We ran hybrid DFT (HSE06) on SbTeI [C2/m] and found that its calculated bandgap is 1.22 eV. In the lab, SbTeI (phase not stated) shows an optical gap of 1.25 eV (along c, E parallel to c).
We ran hybrid DFT (HSE06) on BAsO$_3$ [P2$_1$3] and found that its calculated bandgap is 6.38 eV.
We ran DFT (r2SCAN) on UWB$_2$ (uranium tungsten boride) [Pnma] and found that its calculated bandgap is 0.00 eV.
When NaTlO [P21/m] is calculated with G0W0 with spin-orbit coupling, the calculated bandgap is 2.15 eV.
When SbCl$_5$ [P6$_3$/mmc] is calculated with hybrid DFT (HSE06), the calculated bandgap is 2.91 eV.
When Mg$_5$ScAl$_7$Si$_5$N$_{18}$ [P1] is calculated with hybrid DFT (HSE06), the calculated bandgap is 5.01 eV.
When Ca3SnO [P63/mmc] is calculated with hybrid DFT (HSE06), the calculated bandgap is 0.80 eV.
We ran HSE06+D3 on SnSe (tin selenide) [Pnma] and found that its calculated bandgap is 0.21 eV. Experiment gives it a band gap of 0.9 eV (approximate).
We ran hybrid DFT (HSE06) on WO$_3$ (tungsten oxide) [R3c] and found that its calculated bandgap is 3.74 eV. Measurements on WO3 (phase not stated) find a band gap of 2.8 eV (indirect, approximate).
We ran DFT (r2SCAN) on YNiH$_3$ (yttrium nickel hydride) [Pm$\bar{3}$m] and found that its calculated bandgap is 0.00 eV.
When Ba$_{13}$Sn$_8$Si$_6$As$_{22}$ [I$\bar{4}$2m] is calculated with hybrid DFT (HSE06), the calculated bandgap is 1.18 eV.
When Ta$_2$O$_3$Cl$_4$ [Pnma] is calculated with DD-r2SCANH with spin-orbit coupling, the calculated bandgap is 5.35 eV.
We ran DFT (r2SCAN) on Sr(SCN)$_2$ [C2/m] and found that its calculated bandgap is 3.65 eV.
We ran hybrid DFT (HSE06) on Cd$_3$Co$_2$O$_6$ (cadmium cobalt oxide) [C2/m] and found that its calculated bandgap is 2.50 eV.
When Cs2(NH2)F [Cm] is calculated with hybrid DFT (HSE06), the calculated bandgap is 3.95 eV.
When Ca$_5$O(O$_2$)$_4$ [R$\bar{3}$m] is calculated with hybrid DFT (HSE06), the calculated bandgap is 4.60 eV.
When KNa$_2$BP$_2$ [C2/m] is calculated with r2SCANh, the calculated bandgap is 2.60 eV.
We ran GW (G0W0@r2SCAN) on MgPH [C2] and found that its calculated bandgap is 3.48 eV.
When CsHBr$_2$ [I4/mcm] is calculated with PBE0, the calculated bandgap is 6.37 eV.
When GaSi$_2$P [R3m] is calculated with DFT (r2SCAN), the calculated bandgap is 1.09 eV.
We ran hybrid DFT (HSE06) on LiCu5I6 [P3m1] and found that its calculated bandgap is 3.10 eV.
We ran r2SCAN+rVV10 on RbNaZnTe$_2$ (rubidium sodium zinc telluride) [Cccm] and found that its calculated bandgap is 2.28 eV.
We ran G0W0 with spin-orbit coupling on LiSbSe$_2$ [R$\bar{3}$m] and found that its calculated bandgap is 1.08 eV.
When Nd$_2$WO$_6$ (neodymium tungsten oxide) [P2$_1$2$_1$2$_1$] is calculated with hybrid DFT (HSE06) (remark: 4f levels left out), the calculated bandgap is 4.89 eV.
When BeB2S4 [Pc] is calculated with GW (G0W0@r2SCAN), the calculated bandgap is 4.25 eV.
We ran DFT (r2SCAN) on PdHg intermetallic [Pm$\bar{3}$m] and found that its calculated bandgap is 0.00 eV.
We ran DFT (r2SCAN) on LiLuF$_4$ (lithium lutetium fluoride) [I4/mcm] and found that its calculated bandgap is 7.44 eV. Experiment gives LiLuF4 (scheelite, I41/a) a band gap of 11.0 eV.
When Ga$_2$SiAs$_2$ [Imm2] is calculated with DD-r2SCANH with spin-orbit coupling, the calculated bandgap is 1.53 eV.
When RbHgF$_3$ (rubidium mercury fluoride) [R$\bar{3}$c] is calculated with DFT (r2SCAN), the calculated bandgap is 3.09 eV.
We ran hybrid DFT (HSE06) on BaSn$_2$S$_5$ (barium tin sulfide) [Pccn] and found that its calculated bandgap is 2.50 eV. When BaSn2S5 (orthorhombic) is measured, the band gap is 2.35 eV (single crystal, approximate value).
We ran DFT (PBEsol) on ScTiN (scandium titanium nitride) [R$\bar{3}$m] and found that its calculated bandgap is 0.00 eV.
When BeAlF$_5$ (beryllium aluminum fluoride) [Cmc2$_1$] is calculated with r2SCAN+rVV10, the calculated bandgap is 8.83 eV.